{"compound": "Ca₂SnSe₄", "space_group": "Pbam", "system": "(010) face, 17.5 Å slab", "method": "DFT-LDA", "computed band gap [eV]": 0.4}